DFT results

Crystal  Space group  Case  experiment  Functional  Remark  Result
TaZrN₂  Pmc2₁, no. 26  -  -  DFT-PBEsol  -  DOS near EF (about ±0.2 eV) 0.384 states/eV per atom; VRH shear modulus G 67.05 GPa; E_VRH 179.5 GPa; VRH Poisson's ratio 0.338; longitudinal wave velocity of the polycrystalline aggregate 5.468 km/s; vt (polycrystal) 2.703 km/s
Pt2ZrTiS4Se4  C2/m  -  -  BEEF-vdW  -  lowest optical-branch frequency at the BZ center (negative for an imaginary mode) -170.9 cm-1
V₅RuSi₂  P-4m2, no. 115  -  -  optB86b-vdW  -  formation energy -0.58 eV atom⁻¹
MgBeGe2As4  I-4  -  -  DFT-PBEsol  -  calculated electronic band gap 0.50 eV
Sc3As2S  Immm  -  -  DFT-PBEsol  -  VRH shear modulus G 64.76 GPa; E_VRH 159.0 GPa; VRH Poisson's ratio 0.227; longitudinal wave velocity of the polycrystalline aggregate 6.291 km/s; vt (polycrystal) 3.737 km/s; θD from the mean sound velocity 462.5 K
WPt5  P-62m  +1% uniaxial strain along [1-100]  -  OFR2  -  volume 15.2 Å³/atom
SnSc4S7  P-3m1  -  -  vdW-DF2  without LO-TO splitting  highest optical phonon frequency at Γ 333 cm-1
zirconium dialuminide  P6/mmm, no. 191  -  ZrAl2 (P63/mmc): density 4.561 g/cm³ (X-ray density)  DFT (r2SCAN)  -  a-axis length 4.403 Å; cell parameter along the c axis 3.205 Å; ρ 4.481 g/cm^3; average nearest-neighbor distance ⟨dNN⟩ 2.696 Å
VGaCo₂  P4/mmm, no. 123  -  -  LAK  -  DOS near EF (about ±0.2 eV) 0.544 states/eV per atom; average Fermi velocity 2.388 10⁵ m/s; spin polarisation of the electronic states near the Fermi level 90.13 %; largest on-site spin moment 1.187 Bohr magnetons
Hf₂TaSe₃Te₃  P3m1, no. 156  biaxial ε∥ = -3%, (0001) plane  -  TM  -  DOS near EF (about ±0.2 eV) 0.433 states/eV per atom
PbCdSnS3  P3m1  -  -  hybrid DFT (HSE06)  -  calculated electronic band gap 0.94 eV
zirconium monoboride  Cmcm, no. 63  -  -  DFT (r2SCAN)  -  DOS near EF (about ±0.2 eV) 0.684 states/eV per atom; average Fermi velocity 3.708 10⁵ m/s; VRH shear modulus G 130.9 GPa; E_VRH 313.7 GPa; VRH Poisson's ratio 0.198; longitudinal wave velocity of the polycrystalline aggregate 7.460 km/s
Ga4Al3PAs6  R3m  +3% uniaxial strain along [0001], other dimensions held  -  DFT (r2SCAN)  -  lowest optical-branch frequency at the BZ center (negative for an imaginary mode) 38.71 cm-1
lead metastannate  R-3, no. 148  under 9 GPa  PbSnO3 (phase not stated) at ambient pressure: static permittivity 12 (ceramic, 293 K, at 1 MHz, high dielectric loss)  DFT-PBEsol  -  ε(0) 16.0
TiVC  Cmmm, no. 65  -  -  DFT (r2SCAN)  -  volume 12.0 Å³/atom
PbMg₃SeTe₃  P3m1, no. 156  -  -  DFT (LDA)  doubtful: it includes the strain energy of another functional's geometry  formation energy -0.71 eV atom⁻¹
NiAs-type aluminium arsenide  P6₃/mmc, no. 194  uniaxial strain ∥ [0001]: +2%  -  hybrid DFT (HSE06)  -  lowest optical-branch frequency at the BZ center (negative for an imaginary mode) 156.0 cm-1
SnGe₂SiO₈  Immm, no. 71  -  -  DFT (r2SCAN)  -  a-axis length 5.832 Å; unit-cell parameter b 6.238 Å; cell parameter along the c axis 6.378 Å; ρ 6.011 g/cm^3; average nearest-neighbor distance ⟨dNN⟩ 1.846 Å
BeAlSiP₃  Cc, no. 9  -  -  r2SCAN+D3(BJ)  doubtful: it includes the strain energy of another functional's geometry  formation energy -0.51 eV atom⁻¹
In₂GaAlSb₃As  P1, no. 1  biaxial ε∥ = +2%, (001) plane  -  DFT (r2SCAN)  -  a-axis length 6.368 Å; unit-cell parameter b 6.370 Å; cell parameter along the c axis 7.549 Å; ρ 5.162 g/cm^3; average nearest-neighbor distance ⟨dNN⟩ 2.614 Å; minimum first-shell distance around Al 2.497 Å
InSe₃  P1, no. 1  -  -  DFT (LDA)  doubtful  directional harmonic mean hole mass ⟨1/mh*⟩⁻¹ 0.874 m0
MgCdGa₄O₈  F-43m, no. 216  -  -  DFT (r2SCAN)  without LO-TO splitting  highest optical phonon frequency at Γ 758 cm-1
ScPtNi₂  P4/mmm, no. 123  under 10 GPa  -  MACE-MPA-0 (machine-learned potential)  -  volume 13.3 Å³/atom
ZrSnS4  P2/m  -  -  rev-vdW-DF2  -  volume 23.0 Å³/atom
KNaTiF₆  P312, no. 149  -  -  r2SCAN+SOC  -  volume 16.4 Å³/atom
YLu₃Zn₂In₂  P-4m2, no. 115  -  -  PET-OMat-S (machine-learned potential)  -  vt (polycrystal) 1.789 km/s; θD from the mean sound velocity 207.4 K
Ca₂LaInN  P4/mmm, no. 123  -  -  DFT (r2SCAN)  -  volume 25.1 Å³/atom
KScSe2  R-3m  -  -  MS1  -  volume 26.8 Å³/atom
LiSc₂NbO₆  R3, no. 146  -  -  PBEsol0+SOC  -  C33 165.4 GPa; C44 62.42 GPa; VRH Poisson's ratio 0.254; longitudinal wave velocity of the polycrystalline aggregate 7.063 km/s; vt (polycrystal) 4.057 km/s; θD from the mean sound velocity 598.8 K
HfV₂O  Cmmm, no. 65  -  -  r2SCAN+SOC  -  DOS near EF (about ±0.2 eV) 0.708 states/eV per atom; largest on-site spin moment 0.564 Bohr magnetons; largest orbital moment magnitude on any atom 0.010 Bohr magnetons
CdZnIn₄O₈  R3m, no. 160  -  -  DFT-PBEsol  -  calculated electronic band gap 0.39 eV
CdMgZnSSe2  Cc  -  -  r2SCAN-L  -  calculated smallest direct gap 1.946 eV